According to r²SCAN+rVV10, a CuCdGaS₃(112̄) slab (Cm) has a γ_surf of 0.69 J/m2.

According to HSE06, Ag₂CdSnSe₃S (Pc) (temperature: 300) has a component of the lattice thermal conductivity tensor along c at 300 K (DFT-HSE06, BTE) of 0.90 W/m·K.

According to r²SCAN, LaZnAl (P6₃mc) has a magnetic moment per atom of 0.00 Bohr magnetons per atom.

According to Boltzmann equation in r²SCAN, with Ga's mass set to 27, GaAlN₂ (P3m1) (temperature: 300, mass of: Ga, mass: 27.0) has a wave-like tunneling fraction of the lattice thermal conductivity at 300 K from the Boltzmann transport equation in r2SCAN with the mass of one element altered of 0.00 %, a 4-phonon to total scattering rate ratio τ_4ph⁻¹/τ_tot⁻¹ for heat-carrying modes with one element's mass rescaled (phonon BTE, r2SCAN, 300 K) of 2.0 %, a phonon mean free path at 50% cumulative lattice thermal conductivity at 300 K (BTE, r2SCAN, one element's mass changed) of 415.8 nm, a BTE-calculated LTC along the a axis at 300 K using r2SCAN with one element assigned a different mass of 292.78 W/m·K, a phonon thermal conductivity along the b axis at T = 300 K from r²SCAN Boltzmann transport calculations with the mass of one atomic species modified of 292.78 W/m·K and a phonon thermal conductivity in the c direction at 300 K from the BTE with r2SCAN force constants and one element assigned a different mass of 246.50 W/m·K.

According to HSE06, rhombohedral Bi₂Te₃ (R3̄m) has a calculated smallest direct gap of 1.16 eV, a calculated fundamental gap including spin–orbit effects of 0.09 eV, a volumetric mass density of 7.31 g/cm³ and a signed distance to the hull of all other phases (positive above) of -59 meV per atom. In experiments on it, the smallest direct gap is 0.18 eV, the band gap is 0.14 eV (300 K, optical absorption) and the density is 7.7 g/cm³ (tetradymite).

According to r²SCAN+rVV10, LaHg2Te (Cmcm) has a formation energy from the elements of -0.99 eV atom⁻¹.

At the r²SCAN level, a Hf₂Zr₂C₃(311̄) slab (C2/m) shows a workfunction of 3.43 eV.

According to r²SCAN, from the optical spectrum, Sc₃AlO (Pm3̄m) has a plasma frequency of the conduction electrons of 3.72 eV.

According to r²SCAN+rVV10, Er₃GaTe₂ (Immm) has a V/N of 27.1 Å3/atom.

At the HSE06, intrinsic part, bands filled at 300 K level, YHg (Pm-3m) shows a σ_SH (HSE06) of 190 ħ/e S/cm and an unconventional spin Hall conductivity (HSE06, spin polarisation along the spin flow) of 0 ħ/e S/cm.

At the r²SCAN level, a LiMg₃Ga₃(100) slab (Cmcm) shows a workfunction of 3.94 eV.

At the phonons alone in r²SCAN, at 300 K level, B2 ScAl shows an electronic mean free path ℓ at T = 300 K from r²SCAN, with any spin–orbit coupling correction included of 13.7 nm and a ρ_ph(300 K) of 14.64 μΩ cm.

According to r²SCAN+rVV10, In₂BiSe (I4₁/amd) has a magnetic moment per atom of 0.00 Bohr magnetons per atom.

At the r²SCAN level, a B11 TiCu(101) slab shows a γ_surf of 2.30 J/m2.

At the r²SCAN level, a Bi₁₂RuO₂₀(211) slab (I23) (remark: may be polar) shows a γ_surf of 0.52 J/m2.

According to r²SCAN+rVV10, V3Te2 (I4/mmm) has a width of the energy window where the principal components of Re ε differ in sign of 0.00 eV, a CIE 1976 a,b chroma of 2, a lightness in CIE L*a*b* colour space of 77, an a* (CIE 1976 L*a*b*) of 1, a b* (yellowness/blueness) of 2 and a smallest principal plasma frequency ħω_p of 0.41 eV.

At the r²SCAN level, AgCuCdSnSe₄ (I4̄) shows a signed distance to the hull of all other phases (positive above) of 2 meV per atom and an atomization energy per atom of 3.09 eV atom⁻¹.

At the r²SCAN+rVV10 level, Mg₄TeSe₂S (R3̄m) shows a bulk modulus K of 66 GPa.

According to AMSET without the carriers' screening of phonons (r²SCAN's bands fitted to HSE06's, with spin-orbit coupling), CuMgInTe3 (C2221) (temperature: 600, bands: hse06, carriers: holes, doping: 19) has a S (AMSET, p = 10¹⁹ cm⁻³, T = 600 K) of 380 uV/K, an AMSET power factor S²σ at optimal hole doping at 600 K of 15.7 μW/(cm K²), a peak thermoelectric power factor (PF) for holes along the most favorable axis calculated with AMSET at 600 K of 17.4 μW/(cm K²), an AMSET p-type PF_best/PF_worst at 600 K and the optimal doping for the best axis of 1.4 and a peak p-type ZT at 600 K with an assumed lattice thermal conductivity of 0.67.

According to r²SCAN, the (10-13) surface of Ti2Mn4Al3 (P-3m1) has a workfunction of 4.26 eV.

According to r²SCAN+rVV10, Reuss's bound at 300 K, RuTeSe (P2₁3) has a Reuss bulk modulus K_R at 300 K (r2SCAN) of 132.3 GPa.

At the r²SCAN level, Fe₃AlC (R3̄m) shows a largest site-resolved magnetic moment of 2.13 μB, a magnetization of 0.00 T, an unsigned degree of spin polarisation at E_F of 0.00 % and a FM stabilisation energy against the most favourable competing order of -82 meV per magnetic atom.

According to r²SCAN, NdScSi (I4/mmm) has a V/N of 24.5 Å3/atom.

According to HSE06 with spin-orbit coupling, on the junction's k-mesh, Ca₂VN₃ (C2/c) has a calculated SOC-included band gap of the junction's host crystal of 2.74 eV.

According to r²SCAN+U, SrZnV(PO₄)₂ (P1̄) has a volumetric mass density of 4.16 g/cm³ and a signed distance to the hull of all other phases (positive above) of 26 meV per atom.

At the r²SCAN level, LaNi₂Si (Cmcm) shows an average interband ε_2 from 800 to 2500 nm of 32.3, an average C_abs/V of a small sphere in water (λ = 700–1350 nm) of 6.3 μm² per μm³ and an average C_abs/V of a small sphere in water (λ = 400–700 nm) of 18.8 μm² per μm³.

According to Boltzmann equation in PET-MAD, on a structure that the potential relaxed and DFT didn't, HgGeN2 (Pna21) (temperature: 300) has a κ_C/(κ_P + κ_C) at 300 K (phonon BTE, ML potential) of 1.76 %, a four-phonon scattering fraction for heat-carrying phonons at 300 K (BTE, MLIP) of 12.5 %, a phonon mean free path at 50% cumulative lattice thermal conductivity at 300 K (BTE, machine-learning potential) of 86.3 nm, a κ_ph(300 K) along a from Boltzmann transport with a machine-learned force field of 6.50 W/m·K, a lattice thermal conductivity along the b axis at 300 K from the Boltzmann transport equation with a machine-learning potential of 7.08 W/m·K and a phonon thermal conductivity along the c axis at 300 K from the BTE with an ML potential of 5.33 W/m·K.

At the Kwant, on bands from HSE06 with spin-orbit coupling level, Rb₂PbO₂ (P1̄) (remark: or less) shows a forward peak current density of the tunnel junction of -6 log₁₀ of A/cm².

According to Boltzmann equation in r²SCAN+U, NiTeO₃ (Pnma) (remark: without scattering by spins) has a ratio of κ_ph along the most conductive direction to that along the least conductive (300 K, Boltzmann equation, r²SCAN+U) of 1.10, a lowest directional κ_L at 300 K (r2SCAN+U, phonon BTE) of 4.38 W/m·K and a κ_l,avg at T = 300 K from r²SCAN+U of 4.50 W/m·K.

At the r²SCAN+rVV10 level, GaSb₃Se₆ (P2₁/m) shows a formation energy from the elements of -0.35 eV atom⁻¹.

According to GGA-PBEsol, YCuSb₂ (P4/nmm) has a calculated bandgap of 0.00 eV.

At the r²SCAN+rVV10 level, an YBi₃Se₆(112̄0) slab (R3̄) shows an IP of 5.48 eV.